Simulation summary

With transition-state theory on HSE06-D3(BJ)//r2SCAN+rVV10, we obtain for the reaction SiH2Cl2(g) → SiHCl2* + H* (dissociative adsorption) at neighbouring atoms of two dimers in one row (bare Si and bare Si) on otherwise H-covered Si(001)-2×1 (2.36 nm² cell) (remark: r2SCAN+rVV10 missed its lab check on barriers; a barrierless path may exist) a log10(rate/s⁻¹) per free site from the gas at 1 Torr, 600 °C of 4.3, a log10(rate/s⁻¹) per free site from the gas at 1 Torr, 800 °C of 4.0, a log10(rate/s⁻¹) per free site from the gas at 1 Torr, 1000 °C of 3.8, a log10 of the surface reaction rate constant in s⁻¹, starting from the adsorbed state, at 400 °C of 11.8, a log10 of the surface reaction rate constant in s⁻¹, starting from the adsorbed state, at 600 °C of 12.0 and a log10 of the surface reaction rate constant in s⁻¹, starting from the adsorbed state, at 800 °C of 12.1.